Calculations on hexagonal PbSi (P63/mmc) with DFT-PBE (remark: doubtful) yield a Fermi velocity averaged over the Fermi surface of 9.793 10⁵ m/s. Calculations on orthorhombic CO6Si2 (C222) with r2SCAN+D3(BJ) yield a theoretical minimum direct band gap of 6.728 eV.